Computed values

Compound; Symmetry; Case; experimental value; Functional; Remark; Result
orthorhombic HfZrGa; Ima2, no. 46; -; -; PBE; doubtful: it includes the strain energy of another functional's geometry; mixing energy relative to Zr2Ga and Hf2Ga in the I4/mcm structure 1.136 meV atom⁻¹
orthorhombic WSeTe; Pnnm, no. 58; isolated sheet, thickness 1 layer; -; LDA; -; electron effective mass 0.36 m_0
trigonal InGaAlAs3; P3m1, no. 156; (11-20) surface, thickness t = 6.2 Å; -; HSE06@PBE; -; ionization potential (IP) 5.5 eV
InAlN2; P3m1; (11-20) surface, 8.3 Å film; -; HSE06@PBE; -; ionization potential (IP) 6.1 eV
orthorhombic Na2Ag4NbBiTe8; Amm2, no. 38; -; -; PBEsol; -; ΔE_f -0.1 eV per atom
monoclinic silver (Ag); C2/m, no. 12; -; Ag (Fm-3m): band gap 0 eV (a metal, no gap); PBE; -; computed band-gap energy 0.0 eV
CsTlP2S6; Imm2; (100) surface, 10.6 Å film; -; PBE; doubtful: it includes the strain energy of another functional's geometry; γ_surf 0.1 J/m²
monoclinic ScAlIn2O6; Cm, no. 8; -; -; PBEsol; -; ΔE_f -2.4 eV per atom
SnSiS4; P-4m2; neutral Si-on-S antisite (next to 2 Si), 24-atom cell, from the pure elements; -; rVV10; -; E_form 2.6 eV
orthorhombic Ti2IrCo2Al; Amm2, no. 38; -; -; PET-OMat-S (machine-learned potential); -; ΔE_f -0.5 eV per atom
trigonal SnPt3S2Se6; P3m1, no. 156; -; -; PBE+D3(BJ); doubtful: it relaxed to a cell whose proportions differ from the given one's by over 8%; average DOS within approximately ±0.4 eV of the Fermi level 0.194 states/eV per atom
cubic Al3GaAs4; P-43m, no. 215; -; -; r2SCAN; -; mixing energy relative to AlAs and GaAs in the F-43m structure 2.564 meV atom⁻¹
rhombohedral Rb2O6IBr; R3m, no. 160; -; -; SevenNet-l3i5 (machine-learned potential); -; ΔE_f -0.8 eV per atom
tungsten disilicide (WSi2); -; film, in (110) orientation,, t ≈ 11 Å, outermost W atoms replaced with Nb; -; PBEsol; -; "nearest-neighbor distance averaged over all atoms 2.579 Å; thickness between the outermost atoms 9.151 Å; nearest-neighbor distance between a substituted site and the rest of the film 2.604 Å"
trigonal Al2AsSb; P3m1, no. 156; (11-20) surface, thickness t = 8.4 Å; -; PBEsol; -; computed band-gap energy 1.3 eV
tetragonal MgYAuPb; I-4m2, no. 119; Au_{Pb}^0, -1% biaxial strain in the (001) plane, 32-atom supercell; -; PBE; -; computed energy gap between occupied and unoccupied states 0.000 eV